* IrH(CO)4···OH pre-reaction complex for gas-phase abstraction leading to Ir(CO)4 + H2O, doublet state: ωB97X-D3(BJ) fragment spin population of reactant 1 0.55
* 3C-carborundum (F-43m), H–vacancy defect pair (H_i–V_Si), 3C polytype, charge 0, spin 3/2, about C3v symmetry, nucleus: H with 1 C at 1.10 Å, part of the defect, 2.54 Å from the atom with the most spin: HSE06 (remark: a state with opposed spins is lower; not HSE06's ground state) ¹H principal hyperfine coupling constant (smallest in magnitude) 1.29 MHz, ¹H principal hyperfine coupling constant (intermediate in magnitude) 1.29 MHz, ¹H principal hyperfine coupling constant (largest in magnitude) 9.54 MHz
* amorphous HfO2 surface with an OH density of 6.7 nm⁻², reaction [C5H7O2]* + HfI4 → I* + [C5H7O2]HfI3* at a full inhibitor layer of acetylacetone (enol) (bound by Hacac + OH* → C5H7O2* + H2O; 3.3 per nm²), less one molecule per cell,, 1.19 nm² periodic slab model: HSE06-D3(BJ)//r2SCAN+rVV10 (remark: not checked against measurements; one patch of a glass that a learned potential made) ΔE_r for forming the adsorbed products from the non-interacting reactants -0.34 eV
* titanium disilicide (TiSi2) (Fddd), randomly placed P atoms on Si sites, 6.2 defects per 100 lattice sites, i.e. 9% of the Si sublattice: r2SCAN on PBEsol geometries Fermi-level DOS per atom 0.28 states/(eV atom)
* ordered Ge0.25Si0.75 (P-4m2), F-on-Ge substitution (F_Ge), ordered alloy: r2SCAN (remark: may be far off, from a poor partition) Bader charge of the F atom in charge state +1 -0.93 e, Bader charge of the F atom in charge state 0 -0.93 e
* a-In–Ga–Zn–O with cation ratio In:Ga:Zn = 4:2:3, In atom (bonded to 5 O; 2.64 Å from the defect) at interstitial H (charge -1; as a hydroxyl; nearest metals Zn at 2.6 Å, In at 2.6 Å, In at 2.7 Å, Ga at 2.8 Å and Ga at 3.1 Å): r2SCAN (remark: such values missed their lab check, which had only other elements; a learned potential made the glass; it may ionize in a larger cell; metals trap two of the electrons, and in HSE06 such forms are almost never as stable as charge +1) C_Q (e²qQ/h) of ¹¹⁵In 195 MHz, electric field gradient asymmetry parameter 0.72
* organosilicate glass (SiCOH) with 25% of its bridges as Si-CH2-Si (Si32C16O48H32 model), reaction Si-O + HF → Si-F + H-O of one molecule with one Si-O bond, at one typical 1.63 Å bond of the attacked SiO4 unit, leaving O shared by 2 Si with a bond angle of 144°, product-state values: r2SCAN+rVV10 (remark: the glass is a bond-switching model) Bader charge on Si at the site of attack 3.28 e, Bader charge on the leaving O atom -1.49 e, Bader effective charge of the F atom originating from the molecule -0.86 e, net Bader charge on the transferring H 0.67 e
* bimolecular gas-phase exchange NbCl5 + AlI3 → NbCl4I + AlClI2: collision-limit rate theory on CCSD(T)//ωB97X-D3(BJ) (remark: not checked against measurements; no saddle was found, and the real rate may be far lower) upper-bound log₁₀[k_∞(100 °C)/(cm³ molec⁻¹ s⁻¹)] -9.8, upper-bound log₁₀[k_∞(200 °C)/(cm³ molec⁻¹ s⁻¹)] -9.7, upper-bound log₁₀[k_∞(300 °C)/(cm³ molec⁻¹ s⁻¹)] -9.7, upper-bound log₁₀[k_∞(400 °C)/(cm³ molec⁻¹ s⁻¹)] -9.6
* non-crystalline Ga-Zn oxide of metal composition Ga:Zn = 1:5, O atom (bonded to 1 Ga and 2 Zn; 2.99 Å from the defect) at an O vacancy holding two H (charge 0; as two H on metals; the missing O was bonded to 4 Zn; nearest metals Zn at 1.7 Å, Zn at 1.8 Å, Zn at 2.8 Å, Zn at 2.9 Å and Zn at 3.7 Å): LAK on r2SCAN geometries (remark: such values missed their lab check; a learned potential made the glass) ¹⁷O quadrupole coupling constant (C_Q) 4.55 MHz
* a-In–Ga–Zn–O with cation ratio In:Ga:Zn = 3:1:2, O atom (bonded to 1 In and 2 Zn; 3.61 Å from the defect) at interstitial H (charge -1; as a hydroxyl; nearest metals Zn at 2.4 Å, Zn at 2.4 Å, Zn at 2.5 Å, In at 2.8 Å and In at 2.9 Å): r2SCAN (remark: not checked against measurements; a learned potential made the glass; metals trap two of the electrons, and in HSE06 such forms are almost never as stable as charge +1; without the cell's charged background, about 0.2 eV higher per unit of positive charge; with the core hole its sign may differ) O 1s binding energy shift without final-state effects, relative to the O average in the defect-free film -0.73 eV, initial-state O 1s core-level shift (CLS) from the same atom's binding energy in the pristine structure -0.04 eV
* interstitial H in a stack of amorphous HfO2 and amorphous SiO2 between TiN(001) electrodes with 1.7 more O per nm², 3.2 Å inside the electrode from interface 1 (with the amorphous HfO2), 8.6×10¹³ per cm²: HSE06 (remark: one site in one model) Bader charge on H -0.39 e
* Al-terminated CsCl-type NiAl(111) under a thin melt-quenched SiO2 layer, film areal density 40×10¹⁴ cm⁻², averaged over 2 structural models, A = 128 Å²: r2SCAN (remark: not checked against measurements; a learned potential made the layer) fraction of reflected electrons with conserved in-plane wavevector 0.34, electron band-switching probability on reflection 0.15
* amorphous InGaZnO4 (cooled at 270 K/ps), In atom (bonded to 5 O; 3.23 Å from the defect) at an O vacancy holding two H (charge 0; as two H on metals; the missing O was bonded to 2 In and 2 Ga; nearest metals Ga at 1.8 Å, In at 2.1 Å, Ga at 2.4 Å, In at 2.5 Å and In at 3.6 Å): HSE06 on r2SCAN geometries (remark: such values missed their lab check, which had only other elements; a learned potential made the glass; the sign means little, as η is near 1) C_Q (e²qQ/h) of ¹¹⁵In -251 MHz
* platinum dialuminide (PtAl2) (Fm-3m), stoichiometric composition: RPBE + transition-state theory with r2SCAN vibrations (remark: the same calculation in r2SCAN missed its lab check on diffusion in compounds; a lower path may exist) activation energy for net-transport (not tracer) diffusion of Pt at 300 °C 2.93 eV, log₁₀(D / cm² s⁻¹) for net Pt transport at 100 °C (non-tracer) -41.2, log₁₀(D / cm² s⁻¹) for net Pt transport at 300 °C (non-tracer) -27.4, log₁₀(D / cm² s⁻¹) for net Pt transport at 400 °C (non-tracer) -23.5
* Ir(acac)(CO) adsorbed on Al/Ir-terminated IrAl(110), acac: acetylacetonate: rev-vdW-DF2 nearest-neighbour Ir_ads–Al_surf distance 2.36 Å, shortest Ir_ads–Ir_surf distance 2.79 Å, nearest-neighbour C_ads–Ir_surf distance 2.00 Å, nearest-neighbour O_ads–Al_surf distance 1.89 Å, nearest-neighbour O_ads–Ir_surf distance 2.23 Å, longest intra-adsorbate C-C bond length 1.53 Å
* a-In–Ga–Zn–O with cation ratio In:Ga:Zn = 3:1:1, Zn atom (bonded to 4 O; to 5 O without the defect; 2.22 Å from the defect) at an O vacancy holding one H (charge +1; as H on metal; the missing O was bonded to 1 In and 3 Zn; nearest metals In at 2.0 Å, Zn at 2.1 Å, Zn at 2.2 Å, Zn at 2.7 Å and Zn at 3.2 Å): r2SCAN (remark: such values missed their lab check; a learned potential made the glass) electric quadrupole interaction constant C_Q(⁶⁷Zn) 27.3 MHz, electric field gradient asymmetry parameter 0.80
* dissociative electron attachment to gas-phase AlBrI yielding I⁻ and AlBr: B2GP-PLYP-D3(BJ)//ωB97X-D3(BJ) (remark: not checked against measurements) 0 K thermochemical limit for the reaction -1.27 eV
* cubic boron monoarsenide, Fe-on-B substitution (Fe_B), neutral charge state, 1 unpaired electron, defect concentration 1 × 10²⁰ cm⁻³: HSE06 (partly with r2SCAN force constants) + T-matrix and Boltzmann transport (remark: the same calculation in r2SCAN missed its lab check; leaves out scattering by the defect's spin or reorientation; rough, as its spin state depends on the k-points) average phonon-defect scattering rate at 1.5 THz due to force-constant changes only 530 ns⁻¹, average phonon-defect scattering rate at 2 THz due to force-constant changes only 320 ns⁻¹, average phonon-defect scattering rate at 3 THz due to force-constant changes only 67 ns⁻¹, average phonon-defect scattering rate at 4 THz due to force-constant changes only 100 ns⁻¹, average phonon-defect scattering rate at 6 THz due to force-constant changes only 83 ns⁻¹, average phonon-defect scattering rate at 8 THz due to force-constant changes only 73 ns⁻¹
* Al-doped 3C-SiC (F-43m, 4.5×10²⁰ cm⁻³, 0.926% of Si sites substituted), neutral dopants on a regular lattice, r2SCAN cell of the dopant-free crystal, SOC off: r2SCAN (remark: not checked against measurements) scattering potential of the dopant for valence band holes (product of cell volume and r.m.s. matrix element, wave vector change 0.48 Å⁻¹, 0.05 eV from the band edge) 51 eV Å³
* CH3C(C)OH(a) → CH3C(C)O(a) + H(a) on the Rh(111) facet: harmonic transition-state theory on r2SCAN+rVV10//rev-vdW-DF2 (remark: the same calculation in rev-vdW-DF2 missed its lab check on barriers; the slab's lower magnetic state isn't used) log10 k_fwd (s⁻¹) at 200 °C 8.4, log10 k_fwd (s⁻¹) at 300 °C 9.3, log10 k_fwd (s⁻¹) at 400 °C 9.9, log10 of the reverse rate coefficient in s⁻¹ per surface site at 300 °C, for unit coverages of the reacting species 8.1
* H atom transfer from adsorbed CH3CH(CH3)NCH2 to the Si-terminated CoSi2(111) surface, leaving CH3CH(CH3)NCH*: r2SCAN+rVV10//rev-vdW-DF2 (remark: not checked against measurements) reaction energy at infinite separation of the adsorbed species -0.32 eV
* unsupported (001) nanosheet comprising 6 cationic layers of antipolar Pbca-ZrO2, Miller indices referred to a 10.1 × 5.3 × 5.1 Å cell, under +1.5% biaxial strain, clean surfaces: one-shot HSE06 on r2SCAN+rVV10 orbitals and geometries (remark: not checked against measurements; the k-mesh can miss a band edge) electron affinity from the bulk CBM, averaged over both surfaces 3.55 eV
* tetragonal (P42/nmc) Hf0.5Zr0.5O2 with Gd on 6.25% of the cation sites and compensating vacancies on 1.56% of the O sites, clamped to the polar phase's (111) plane at +1% biaxial strain, in its own lowest orientation, one quasi-random Hf15Zr15Gd2O63 cell: HSE06 on r2SCAN+rVV10 geometries (remark: not checked against measurements; the tetragonal cell is distorted, and is tetragonal only on average; 4f levels left out) calculated energy gap (counting any defect levels) 5.69 eV
* N dangling bond (backed by three Ga) with O in place of the N near the interface of SiO2 on the polar faces of GaN, N-face GaN(000-1)/SiO2, interface no. 2, 1.1 Å on the GaN side: HSE06 (remark: one site in one model; not checked against measurements) passivation reaction energy (negative if exothermic) exchanging atoms with O2 molecules and N2 molecules (Fermi level at mid-gap of GaN) -4.41 eV